Simulation summary

compound, system, method, shortest distance from the molecule's C to the surface's Ru [Å], height of the precursor's Co above the undisturbed layer's top heavy atom [Å], net Bader charge of the adsorbed molecule [e]
bare Ru(0001), "bis(cyclopentadienyl)cobalt adsorbed on a full inhibitor layer of aniline (bound by aniline → C6H6N* + ½ H2; 1.9 per nm²), less one molecule per cell,, 1.57 nm² cell", r2SCAN+rVV10, 2.26, 1.8, -0.19